DFT results

* KNCO (space group R3m), (112̄0) slab, slab thickness = 8.3 Å: HLE17 ionization energy 7.21 eV
* YSc2N3 (space group Pmmn), (100) surface, 9.7 Å film: optB88-vdW ionization energy 3.32 eV
* KHO (space group P21/c), (010) surface, 9.8 Å film: GGA-PBEsol ionization energy 3.97 eV
* MgPb₂Sn₂Se₅ (space group Imm2), (010) slab, slab thickness = 12.0 Å: GGA-PBEsol ionization energy 4.11 eV
* Rb₂SbF₅ (space group Cmcm), (001) slab, slab thickness = 13.6 Å: r2SCAN+D4 ionization energy 6.38 eV
* CaO₃, film with its surfaces parallel to the (010) planes, ~9 Å thick, outermost O replaced by Se: v2-sregTM ionization energy 6.05 eV
* Sr₂FeNbO₆ (space group P2₁/c), (010) slab, slab thickness = 5.6 Å: HISS (remark: not the ground state) ionization energy 5.65 eV
* In₈Te₃Se₃S₂, two-dimensional crystal: HISS+SOC (remark: doubtful) ionization energy 6.37 eV